*CH2C(C)C(CH2)CH2 → *CH2C(C)C(CH)CH2 + *H over Ru(10-15) by harmonic transition-state theory on optB88-vdW//rev-vdW-DF2 (remark: the same calculation in rev-vdW-DF2 missed its lab check on barriers) -> log10 of the forward rate constant in s⁻¹ (200 °C) 4.1, log10 of the forward rate constant in s⁻¹ (300 °C) 5.7, log10 of the forward rate constant in s⁻¹ (400 °C) 6.8, log10 of the backward rate constant in s⁻¹ (300 °C, per site at unit coverages) 3.0